Computed values

Q: What does PET-MAD-S 1.6 (machine-learned potential) give for Ca2Cu3Ge (space group P63/mmc)?
A: The compression modulus is 69 GPa.

Q: What does DFT (PBEsol) give for In2 Mg6 Sr1 (space group P4/mmm, No. 123)?
A: The compression modulus is 38 GPa.

Q: What does r2SCAN meta-GGA give for KRbMnF5 (space group Pmmm)?
A: The compression modulus is 26 GPa.

Q: What does PET-MAD-S 1.6 (machine-learned potential) give for Al1 Ta6 Ti8 (space group R-3, No. 148)?
A: The compression modulus is 128 GPa.

Task: estimate the DFT (PBEsol) result for ordered Cs₁.₅Rb₁.₅Bi (space group P3m1, No. 156).
Answer: compression modulus 10 GPa

Task: estimate the PET-OMAD-S (machine-learned potential) result for Ag1 Se4 Te1 (space group P2/c, No. 13) (remark: doubtful: it relaxed to a cell whose proportions differ from the given one's by over 8%).
Answer: compression modulus 41 GPa

Task: estimate the MACE-MPA-0 (machine-learned potential) result for VCr3Fe5 (space group Imm2).
Answer: compression modulus 169 GPa

Task: estimate the PET-OMat-S (machine-learned potential) result for Br1 Ca4 Cl1 H6 (space group C2/m, No. 12).
Answer: compression modulus 43 GPa